DFT results

* beta-Mg17Al12: r2SCAN ε_2^inter(3 eV) 7.0, ε_2^inter(5 eV) 1.2
* orthorhombic Pd5PtSb2 (space group Pbam): r2SCAN ε_2^inter(3 eV) 13, ε_2^inter(5 eV) 7.3
* tetragonal La4AgIn3 (space group P4/mmm): r2SCAN ε_2^inter(0.5 eV) 44, ε_2^inter(0.75 eV) 44, ε_2^inter(1 eV) 38, ε_2^inter(1.25 eV) 31, ε_2^inter(1.5 eV) 25, ε_2^inter(2 eV) 24
* tetragonal Cu2Zn (space group I41/amd): r2SCAN ε_2^inter(0.5 eV) 52, ε_2^inter(0.75 eV) 13, ε_2^inter(1 eV) 6.1, ε_2^inter(1.25 eV) 3.8, ε_2^inter(1.5 eV) 3.2, ε_2^inter(2 eV) 1.9